crystal & symmetry & case & method & remark & result & lab value \\
\hline
TaMnSi & Pnma & double counting: fixed, kelvin: 600 & r2SCAN+DMFT at 600 K with a fixed double counting, paramagnetic & - & DMFT gap in the paramagnetic phase 0.0 eV; largest equal-time local moment along one axis in DMFT 2.28 μB & - \\
Mg$_2$GaPN$_4$ & Pmn2$_1$ & - & r2SCAN+rVV10 & - & D$_{calc}$ 3.90 g/cc; E$_{compound}$ − E$_{competing}$ phases 35 meV/atom; atomisation energy per atom 4.70 eV/atom & - \\
Sr$_8$Ru$_{15}$As$_{16}$ & P-4m2 & (001) slab & DFT-r2SCAN & - & surface energy σ 0.73 J m-2 & - \\
KCo$_2$Al$_9$ & P6/mmm & (11-20) slab, nonmagnetic calculation & DFT-r2SCAN & - & vacuum work function 3.95 eV & - \\
CaHgMo$_2$O$_8$ & I-4 & - & an optimally tuned hybrid with spin-orbit coupling & - & calculated energy gap 3.61 eV & - \\
RbPtGa$_4$Ge$_2$ & P4/mmm & compare: mixture & BEEF-vdW & relaxed again to a volume 10% larger than its try's & E$_f$ (BEEF-vdW) -0.245 eV/atom; formation energy uncertainty from the BEEF-vdW ensemble 0.046 eV/atom; ensemble error estimate for the energy with respect to the mixture of competing phases 19 meV/atom; fraction of ensemble samples in which its formation from the competing phases is energetically favourable 7 % & - \\
Al$_2$Te$_5$ & C2/m & - & rev-vdW-DF2 & - & calculated minimum direct band gap 1.22 eV & - \\
AgAl$_3$AsPS$_2$ & Pmc2$_1$ & - & DFT-HSE06 & - & calculated energy gap 2.77 eV & - \\
Co$_2$NiSn$_6$ & Immm & - & DFT-r2SCAN & - & shear modulus of elasticity 47 GPa; elastic modulus 122 GPa & - \\
CaMgAl$_2$Si$_2$N$_6$ & Pc & - & DFT-r2SCAN & - & enthalpy of formation -1.47 eV/atom & - \\
ordered CaHf$_{0.5}$Ti$_{0.5}$O$_3$ & P2$_1$/c & neutral vacant oxygen site, O-rich chemical potentials & r2SCAN+U & - & E$_{form}$ 6.15 eV & - \\
Mg$_2$ZnO$_3$ & Immm & ion: Mn2+, site: Mg & r2SCAN+U, scaled to measurement & - & r2SCAN+U-derived photon energy of Mn(II) emission 1.73 eV & - \\
ordered In$_{0.5}$Al$_{0.5}$Se & Pnma & - & r2SCAN+rVV10 & - & volume per atom 27.0 A^3/atom & - \\
NaNbO$_3$ & P-1 & - & DFT-r2SCAN & - & enthalpy of formation -2.69 eV/atom & NaNbO3 (Pbcm): formation enthalpy -1315.9 kJ/mol (298 K) \\
BaSrCrTaO$_6$ & F-43m & - & r2SCAN+rVV10 & - & μ_0M_s 0.00 T & - \\
Magnéli phase V5O9 & P-1 & - & DFT-r2SCAN & - & bulk modulus B$_0$ 213 GPa & - \\
Rb$_6$Sn$_2$O$_3$Br$_4$ & P-3m1 & - & r2SCAN+rVV10 & - & D$_{calc}$ 4.22 g/cc; E$_{compound}$ − E$_{competing}$ phases 9 meV/atom; atomisation energy per atom 3.56 eV/atom & - \\
Li4Be3V3O12Cl & P-43n & - & r2SCANh & - & volume per atom 12.4 A^3/atom & - \\
V$_3$Ni & Pm-3n & double counting: fixed, kelvin: 600 & r2SCAN+DMFT at 600 K with a fixed double counting & - & magnetic-ion contribution to the states at the poorer edge of the DMFT gap (0 if there is no gap or a wide band sets it) 0.00 % & - \\
ordered FeGa$_{0.5}$Al$_{0.5}$B & Pmm2 & - & DFT-r2SCAN & - & volume per atom 10.7 A^3/atom & - \\
Zr4GeN2 & Cmcm & - & DFT-r2SCAN & - & net spin moment 0.00 μ_B/atom & - \\
PdSbTe & P213 & - & DFT-r2SCAN & - & net spin moment 0.00 μ_B/atom & - \\
Pd2GeP & Pmc21 & - & DFT-r2SCAN & - & net spin moment 0.00 μ_B/atom & - \\
Li$_3$Cu$_{12}$InTi$_4$Te$_{16}$ & I-43m & - & DFT-r2SCAN & - & D$_{calc}$ 5.57 g/cc; atomisation energy per atom 3.49 eV/atom & - \\